Simulation summary

Crystal	Symmetry	Theory	Absorption cross section per particle volume (C_abs/V) for a small sphere immersed in water, 400 to 700 nm [μm²/μm³]	Absorption cross section per particle volume (C_abs/V) for a small sphere immersed in water, 700 to 1350 nm [μm²/μm³]
Pt7Eu3B2	R-3m, No. 166	r2SCAN meta-GGA	18	4.1
In4Ag4Ba3	Immm, No. 71	r2SCAN meta-GGA	39	5.3
AgCuPd2	R-3m, No. 166	r2SCAN meta-GGA	20	5.0
Ga5CuIrLa	Imm2, No. 44	r2SCAN meta-GGA	15	5.0
TiZrSbP	P-6m2, No. 187	r2SCAN meta-GGA	12	5.7
Sc8P3NS3	R-3m, No. 166	r2SCAN meta-GGA	16	14
LaCu2Sn2	P4/nmm	r2SCAN meta-GGA	16	7.0
Co2NiRh	I4/mmm	r2SCAN meta-GGA	12	3.4
CeCuGe	P63/mmc	r2SCAN meta-GGA	16	4.5
CuPt2YSi2	P-3m1, No. 164	r2SCAN meta-GGA	26	3.9
FeNb2Si2	Immm, No. 71	r2SCAN meta-GGA	12	5.0
Ca2FePdN	P4/mmm	r2SCAN meta-GGA	22	4.4